At the HSE06 on r2SCAN geometries level, a Ga atom (neighbours O at 1.83, 1.83, 1.85 and 1.89 Å; nearest metal Zn at 2.84 Å; 3.99 Å from the defect) at an O vacancy (charge +1; the missing O was bonded to 4 Zn; nearest metals Zn at 1.8 Å, Zn at 2.4 Å, Zn at 2.5 Å, Zn at 2.5 Å and Ga at 3.2 Å) in amorphous gallium zinc oxide with an atomic Ga:Zn ratio of 1:2 (remark: not checked against measurements; a learned potential made the glass; this method's Ga and In couplings were 30 to 70% too small in two measured radicals; the isotropic part lacks core polarization; this form is never the stable one in HSE06) shows an a_iso for ⁶⁹Ga of 33.3 MHz, a smallest-magnitude principal value of the ⁶⁹Ga hyperfine tensor of 31.9 MHz, a ⁶⁹Ga hyperfine coupling Ayy (intermediate-magnitude principal value) of 32.1 MHz and a principal ⁶⁹Ga HFCC (largest in magnitude) of 35.8 MHz. At the HSE06 on r2SCAN geometries level, a Ga atom (neighbours O at 1.87, 1.89 and 1.91 Å; nearest metal Ga at 3.12 Å; 1.83 Å from the defect) with the most spin in its sphere at an O vacancy (charge +1; the missing O was bonded to 2 In and 2 Ga; nearest metals Ga at 1.8 Å, Ga at 2.1 Å, In at 2.2 Å, In at 2.5 Å and Zn at 3.3 Å) in amorphous mixed oxide of indium, gallium and zinc in the atomic proportions 2:3:1 (remark: not checked against measurements; a learned potential made the glass; this method's Ga and In couplings were 30 to 70% too small in two measured radicals; the isotropic part lacks core polarization; this form is never the stable one in HSE06) shows an a_iso for ⁶⁹Ga of 2285 MHz, a smallest-magnitude principal value of the ⁶⁹Ga hyperfine tensor of 2226 MHz, a ⁶⁹Ga hyperfine coupling Ayy (intermediate-magnitude principal value) of 2230 MHz and a principal ⁶⁹Ga HFCC (largest in magnitude) of 2399 MHz. According to DFT (r2SCAN), a Ga atom (neighbours O at 1.90, 1.92, 1.93, 2.00, 2.00 and 2.21 Å; nearest metal Ga at 2.87 Å; 4.72 Å from the defect) at an O vacancy (charge +1; the missing O was bonded to 3 Ga; nearest metals Ga at 1.8 Å, Ga at 1.9 Å, Ga at 2.2 Å, Ga at 3.4 Å and Ga at 3.5 Å) in amorphous Ga2O3 (remark: not checked against measurements; a learned potential made the glass; this method's Ga and In couplings were 30 to 70% too small in two measured radicals; the isotropic part lacks core polarization; this form is never the stable one in HSE06) has an a_iso for ⁶⁹Ga of 39.8 MHz, a smallest-magnitude principal value of the ⁶⁹Ga hyperfine tensor of 38.2 MHz, a ⁶⁹Ga hyperfine coupling Ayy (intermediate-magnitude principal value) of 38.3 MHz and a principal ⁶⁹Ga HFCC (largest in magnitude) of 42.8 MHz. According to HSE06 on r2SCAN geometries, a Ga atom (neighbours O at 1.80, 1.84 and 1.85 Å; nearest metal Zn at 2.88 Å; 1.98 Å from the defect) with the most spin in its sphere at an O vacancy (charge +1; the missing O was bonded to 2 Ga and 1 Zn; nearest metals Ga at 1.8 Å, Ga at 2.0 Å, Zn at 2.5 Å, Zn at 3.1 Å and In at 3.3 Å) in amorphous InGaZnO4 generated with a cooling rate of 270 K/ps (remark: not checked against measurements; a learned potential made the glass; this method's Ga and In couplings were 30 to 70% too small in two measured radicals; the isotropic part lacks core polarization; this form is never the stable one in HSE06) has an a_iso for ⁶⁹Ga of 884 MHz, a smallest-magnitude principal value of the ⁶⁹Ga hyperfine tensor of 837 MHz, a ⁶⁹Ga hyperfine coupling Ayy (intermediate-magnitude principal value) of 839 MHz and a principal ⁶⁹Ga HFCC (largest in magnitude) of 975 MHz. At the HSE06 on r2SCAN geometries level, a Ga atom (neighbours O at 1.82, 1.86 and 1.90 Å; nearest metal In at 3.02 Å; 1.74 Å from the defect) with the most spin in its sphere at an O vacancy (charge +1; the missing O was bonded to 1 In, 1 Ga and 1 Zn; nearest metals Ga at 1.7 Å, In at 2.1 Å, Zn at 2.4 Å, In at 3.5 Å and In at 3.5 Å) in amorphous mixed oxide of indium, gallium and zinc in the atomic proportions 1:1:4 (remark: not checked against measurements; a learned potential made the glass; it may ionize in a larger cell; this method's Ga and In couplings were 30 to 70% too small in two measured radicals; the isotropic part lacks core polarization; this form is never the stable one in HSE06) shows an a_iso for ⁶⁹Ga of 1721 MHz, a smallest-magnitude principal value of the ⁶⁹Ga hyperfine tensor of 1662 MHz, a ⁶⁹Ga hyperfine coupling Ayy (intermediate-magnitude principal value) of 1668 MHz and a principal ⁶⁹Ga HFCC (largest in magnitude) of 1833 MHz. At the DFT (r2SCAN) level, a Ga atom (neighbours O at 1.82, 1.84 and 1.88 Å; nearest metal Ga at 2.72 Å; 2.82 Å from the defect) with the most spin in its sphere at an O vacancy holding one H (charge 0; as H on metal; the missing O was bonded to 1 Ga and 3 Zn; nearest metals Ga at 1.8 Å, Zn at 1.9 Å, Zn at 2.4 Å, Zn at 2.7 Å and Ga at 2.9 Å) in amorphous mixed oxide of indium, gallium and zinc in the atomic proportions 1:3:6 (remark: not checked against measurements; a learned potential made the glass; it may ionize in a larger cell; this method's Ga and In couplings were 30 to 70% too small in two measured radicals; the isotropic part lacks core polarization; this form is never the stable one in HSE06) shows an a_iso for ⁶⁹Ga of 1307 MHz, a smallest-magnitude principal value of the ⁶⁹Ga hyperfine tensor of 1259 MHz, a ⁶⁹Ga hyperfine coupling Ayy (intermediate-magnitude principal value) of 1263 MHz and a principal ⁶⁹Ga HFCC (largest in magnitude) of 1399 MHz. At the DFT (r2SCAN) level, a Ga atom (neighbours O at 1.89, 1.90 and 1.93 Å; nearest metal Ga at 2.88 Å; 1.68 Å from the defect) with the most spin in its sphere at an O vacancy (charge +1; the missing O was bonded to 2 Ga and 1 Zn; nearest metals Ga at 1.7 Å, Zn at 2.0 Å, Ga at 2.6 Å, Zn at 3.4 Å and Ga at 3.5 Å) in amorphous mixed oxide of indium, gallium and zinc in the atomic proportions 1:2:1 (remark: not checked against measurements; a learned potential made the glass; this method's Ga and In couplings were 30 to 70% too small in two measured radicals; the isotropic part lacks core polarization; this form is never the stable one in HSE06) shows an a_iso for ⁶⁹Ga of 3369 MHz, a smallest-magnitude principal value of the ⁶⁹Ga hyperfine tensor of 3289 MHz, a ⁶⁹Ga hyperfine coupling Ayy (intermediate-magnitude principal value) of 3290 MHz and a principal ⁶⁹Ga HFCC (largest in magnitude) of 3530 MHz. According to DFT (r2SCAN), a Ga atom (neighbours O at 1.80, 1.83 and 1.90 Å; nearest metal In at 2.95 Å; 2.37 Å from the defect) with the most spin in its sphere at an O vacancy (charge +1; the missing O was bonded to 1 In, 1 Ga and 1 Zn; nearest metals Zn at 2.1 Å, In at 2.4 Å, Ga at 2.4 Å, Ga at 2.6 Å and Zn at 3.2 Å) in amorphous mixed oxide of indium, gallium and zinc in the atomic proportions 3:2:1 (remark: not checked against measurements; a learned potential made the glass; this method's Ga and In couplings were 30 to 70% too small in two measured radicals; the isotropic part lacks core polarization; this form is never the stable one in HSE06) has an a_iso for ⁶⁹Ga of 1205 MHz, a smallest-magnitude principal value of the ⁶⁹Ga hyperfine tensor of 1143 MHz, a ⁶⁹Ga hyperfine coupling Ayy (intermediate-magnitude principal value) of 1144 MHz and a principal ⁶⁹Ga HFCC (largest in magnitude) of 1328 MHz.